First-principles data

PBEsol predicts that Ag [Fm-3m] (at 4.5 GPa) has a density of states within about 0.2 eV of the Fermi level of 0.257 states/eV per atom, a mean Fermi velocity of 14.33 10⁵ m/s, a Drude plasma energy (mean over directions) of 9.339 eV and a resistivity times mean free path, ρλ (mean over directions) of 8.180 10⁻¹⁶ Ω m². Experiment gives Ag (Fm-3m) at ambient pressure a plasma energy of 9.1 eV (Drude, interband term separate).
PBE gives CoAuCuIn [F-43m, no. 216] a density of states within about 0.2 eV of the Fermi level of 0.672 states/eV per atom, a mean Fermi velocity of 4.401 10⁵ m/s, a spin polarisation near the Fermi level of -32.49 % and a largest spin moment on one atom of 0.662 μB.
PBEsol predicts that vanadium aluminum carbide MAX phase has a density of states within about 0.2 eV of the Fermi level of 0.547 states/eV per atom.
PBE gives Pt2GePb [Pmn21, no. 31] a density of states within about 0.2 eV of the Fermi level of 0.382 states/eV per atom.